{"formula": "[Zn(SO4)(H2O)5] in aqueous solution", "case": "octahedral, singlet, ligand bound by 1 sulfuryl O; ligand, in any protonation state: sulfate", "xc": "B3LYP-D4/C-PCM with no outer waters", "bond length from Zn to the ligand's sulfuryl O [Å]": 2.070, "d_min(Zn–OH2) [Å]": 2.134, "longest Zn–O(H2O) bond [Å]": 2.147}